Formula, Space group, Method, Result
Al4 Cr2 Zr1, "I4/mmm, tetragonal", r2SCAN, interband ε_2 at 3 eV 18; interband ε_2 at 5 eV 10
H2 Nb3 Sn1, "Ama2, orthorhombic", r2SCAN, interband ε_2 at 3 eV 18; interband ε_2 at 5 eV 9.8
Mg2Ir3Ge2, R-3m, r2SCAN, interband ε_2 at 0.5 eV 44; interband ε_2 at 0.75 eV 26; interband ε_2 at 1 eV 15; interband ε_2 at 1.25 eV 13; interband ε_2 at 1.5 eV 13; interband ε_2 at 2 eV 17
Ga4 In2 Sn3, "C2/m, monoclinic", r2SCAN, interband ε_2 at 3 eV 7.1; interband ε_2 at 5 eV 2.1
Pd1 Sc3 Te2 Zr3, "P-62m, hexagonal", r2SCAN, interband ε_2 at 0.5 eV 25; interband ε_2 at 0.75 eV 30; interband ε_2 at 1 eV 29; interband ε_2 at 1.25 eV 30; interband ε_2 at 1.5 eV 32; interband ε_2 at 2 eV 21
Ag1 Ge4 Ir3 La2, "P-4m2, tetragonal", r2SCAN, interband ε_2 at 0.5 eV 67; interband ε_2 at 0.75 eV 65; interband ε_2 at 1 eV 40; interband ε_2 at 1.25 eV 30; interband ε_2 at 1.5 eV 19; interband ε_2 at 2 eV 11
Fe4 Pd1 Rh1, "F-43m, cubic", r2SCAN, interband ε_2 at 3 eV 21; interband ε_2 at 5 eV 6.4
USbAs, P4/nmm, r2SCAN, interband ε_2 at 3 eV 13; interband ε_2 at 5 eV 10